Formula; Case; Theory; Remark; Electron Fermi energy referenced to the conduction band edge [eV]
GaAs (F-43m) at a substitutional Se doping level of 3.4×10²⁰ cm⁻³ (As-site dopant fraction x = 1.56%); periodic array of neutral dopants, at the undoped r2SCAN lattice, no spin-orbit coupling; TASK on r2SCAN geometries; "not checked against measurements; the sampled k-points may miss some valleys"; 0.566